r²SCAN on r²SCAN+rVV10 geometries run on bare, unpassivated (10-10) AlN, surface Al atom (bonded to 3 N, and to O of the adsorbate; 0.1 Å above the adsorbate-free surface's top heavy atom; one of 2 alike) beside reacted acetylacetone (enol) (split into C5H7O2 (on Al and N) and H (on N)), coverage 1.08 × 10¹⁴ cm⁻² (remark: other products may be lower) finished: Al Bader charge (ground state) = 2.42 e, final-state Bader charge of Al, including the core-hole charge = 2.75 e
r²SCAN on r²SCAN+rVV10 geometries run on bare alpha-Al2O3 (0001), surface Al atom (bonded to 5 O; 1.5 Å below the adsorbate-free surface's top heavy atom) beside reacted SiMe2(NMe2)2 (split into C4H12NSi (on Al and O) and C2H6N (on Al)), coverage 0.73 × 10¹⁴ cm⁻² (remark: other products may be lower) finished: Al Bader charge (ground state) = 2.50 e, final-state Bader charge of Al, including the core-hole charge = 2.95 e